First-principles data

crystal & symmetry & theory & 300 K lattice-scattering resistivity in the basal plane [uOhm cm] & c-axis ρ$_{e}$-ph at room temperature [uOhm cm] & λ$_{ep}$ & electron mean free path at room temperature [nm] \\
\hline
RuCu & I4$_{1}$/amd, No. 141 & r2SCAN meta-GGA & 22.91 & 36.29 & 0.645 & 2.832 \\
Y$_{2}$PTe & R-3m, No. 166 & r2SCAN meta-GGA & 20.40 & 52.04 & 0.305 & 8.380 \\